We ran r²SCAN on Li₄SrIn₈ (I4/mmm) and found that its absorption of a small sphere in water (400 to 700 nm) is 11 μm²/μm³ and its absorption of a small sphere in water (700 to 1350 nm) is 3.0 μm²/μm³.

We ran r²SCAN+U on Mg₆CrVO₈ (P4/mmm) and found that its absorption of a small sphere in water (400 to 700 nm) is 1.1 μm²/μm³ and its absorption of a small sphere in water (700 to 1350 nm) is 9.3 μm²/μm³.

When Y₄MgZn₅ (P4/mmm) is calculated with r²SCAN, the absorption of a small sphere in water (400 to 700 nm) is 18 μm²/μm³ and the absorption of a small sphere in water (700 to 1350 nm) is 5.4 μm²/μm³.

When ZnAuTe2 (I-42d) is calculated with r²SCAN+rVV10, the absorption of a small sphere in water (400 to 700 nm) is 10 μm²/μm³ and the absorption of a small sphere in water (700 to 1350 nm) is 24 μm²/μm³.

We ran r²SCAN+rVV10 on LaYSe₂ (R-3m) and found that its absorption of a small sphere in water (400 to 700 nm) is 45 μm²/μm³ and its absorption of a small sphere in water (700 to 1350 nm) is 11 μm²/μm³.

When Nb₃V₂Mo₃ (Immm) is calculated with r²SCAN, the absorption of a small sphere in water (400 to 700 nm) is 11 μm²/μm³ and the absorption of a small sphere in water (700 to 1350 nm) is 3.5 μm²/μm³.

We ran r²SCAN on Ca₂Ni₃AuGe₄ (P-4m2) and found that its absorption of a small sphere in water (400 to 700 nm) is 28 μm²/μm³ and its absorption of a small sphere in water (700 to 1350 nm) is 5.3 μm²/μm³.

We ran r²SCAN on ScNiRhAu (Pmmm) and found that its absorption of a small sphere in water (400 to 700 nm) is 9.1 μm²/μm³ and its absorption of a small sphere in water (700 to 1350 nm) is 3.4 μm²/μm³.

We ran r²SCAN on SrHg3 (P63/mmc) and found that its absorption of a small sphere in water (400 to 700 nm) is 25 μm²/μm³ and its absorption of a small sphere in water (700 to 1350 nm) is 6.2 μm²/μm³.

We ran r²SCAN+rVV10 on La5InS4 (I4/m) and found that its absorption of a small sphere in water (400 to 700 nm) is 29 μm²/μm³ and its absorption of a small sphere in water (700 to 1350 nm) is 11 μm²/μm³.

When CaLaPd5Ge2 (P4/mmm) is calculated with r²SCAN, the absorption of a small sphere in water (400 to 700 nm) is 20 μm²/μm³ and the absorption of a small sphere in water (700 to 1350 nm) is 6.7 μm²/μm³.

We ran r²SCAN on Ti₂NiRu (P4/mmm) and found that its absorption of a small sphere in water (400 to 700 nm) is 8.4 μm²/μm³ and its absorption of a small sphere in water (700 to 1350 nm) is 4.8 μm²/μm³.

When LaY₂ScSe₄ (P2/m) is calculated with r²SCAN, the absorption of a small sphere in water (400 to 700 nm) is 44 μm²/μm³ and the absorption of a small sphere in water (700 to 1350 nm) is 10 μm²/μm³.

When SrIn₃ (Cmcm) is calculated with r²SCAN, the absorption of a small sphere in water (400 to 700 nm) is 12 μm²/μm³ and the absorption of a small sphere in water (700 to 1350 nm) is 3.2 μm²/μm³.

We ran r²SCAN on YAuP₂ (P4/nmm) and found that its absorption of a small sphere in water (400 to 700 nm) is 17 μm²/μm³ and its absorption of a small sphere in water (700 to 1350 nm) is 6.2 μm²/μm³.

We ran r²SCAN on Mg₂CoGe (P6₃/mmc) and found that its absorption of a small sphere in water (400 to 700 nm) is 14 μm²/μm³ and its absorption of a small sphere in water (700 to 1350 nm) is 4.3 μm²/μm³.

When SrRh₅Sb₃ (Cmcm) is calculated with r²SCAN, the absorption of a small sphere in water (400 to 700 nm) is 19 μm²/μm³ and the absorption of a small sphere in water (700 to 1350 nm) is 4.8 μm²/μm³.

We ran r²SCAN on niobium tin carbide MAX phase (P6₃/mmc) and found that its absorption of a small sphere in water (400 to 700 nm) is 15 μm²/μm³ and its absorption of a small sphere in water (700 to 1350 nm) is 5.1 μm²/μm³.

When ScZrAu₂ (P4/mmm) is calculated with r²SCAN, the absorption of a small sphere in water (400 to 700 nm) is 25 μm²/μm³ and the absorption of a small sphere in water (700 to 1350 nm) is 7.4 μm²/μm³.

We ran r²SCAN on RhZn2Al6 (P-62m) and found that its absorption of a small sphere in water (400 to 700 nm) is 7.4 μm²/μm³ and its absorption of a small sphere in water (700 to 1350 nm) is 3.0 μm²/μm³.

When Mg4In4Sn5 (I4/m) is calculated with r²SCAN, the absorption of a small sphere in water (400 to 700 nm) is 5.3 μm²/μm³ and the absorption of a small sphere in water (700 to 1350 nm) is 1.3 μm²/μm³.

We ran r²SCAN on YScCuIn (F-43m) and found that its absorption of a small sphere in water (400 to 700 nm) is 17 μm²/μm³ and its absorption of a small sphere in water (700 to 1350 nm) is 6.6 μm²/μm³.

When ZrIn₅ (Cm) is calculated with r²SCAN, the absorption of a small sphere in water (400 to 700 nm) is 8.5 μm²/μm³ and the absorption of a small sphere in water (700 to 1350 nm) is 2.8 μm²/μm³.

When YbGa2 (P6/mmm) is calculated with r²SCAN, the absorption of a small sphere in water (400 to 700 nm) is 19 μm²/μm³ and the absorption of a small sphere in water (700 to 1350 nm) is 7.2 μm²/μm³.